formula & space group & theory & remark & result \\
\hline
orthorhombic GaDy$_{3}$Se$_{2}$ & Immm & r2SCAN meta-GGA & 4f moments left out & magnetic moment per atom 0.00 μB per atom \\
monoclinic CaGeI$_{4}$ & C2/m & HSE06+D3 & - & E$_{form}$ -1.07 eV atom⁻¹ \\